First-principles data

formula & system & method & remark & ionisation energy [eV] \\
\hline
W$_{2}$Se$_{3}$S & 2D sheet, both in-plane lattice constants changed by +2% & PBE & - & 5.30 \\
WMoS$_{4}$ & 2D sheet, both in-plane lattice constants changed by +1.5% & PBEsol & - & 5.83 \\
GeSb$_{2}$Se$_{2}$Te$_{2}$ & 2D sheet & LDA & doubtful & 5.86 \\
W2S3Se & sheet, +1% uniaxial strain along a shortest lattice vector & PBEsol & doubtful & 5.37 \\